First-principles data

We ran r2SCAN+U, harmonic on ScV3O9 [C2/c] and found that its lowest optical phonon frequency at Γ from r2SCAN+U (negative if imaginary) is 34 cm-1, its r2SCAN+U wavenumber of the highest optical mode at Γ excluding the non-analytical term is 1037 cm-1, its lowest phonon frequency at cell-doubling wave vectors (r2SCAN+U, negative if imaginary) is 17 cm-1, its lowest phonon frequency ω_min in r2SCAN+U (negative if imaginary, otherwise set to 0) is 0 cm-1, its maximum phonon frequency (r2SCAN+U) is 1046 cm-1 and its centroid of the r2SCAN+U phonon DOS is 405 cm-1.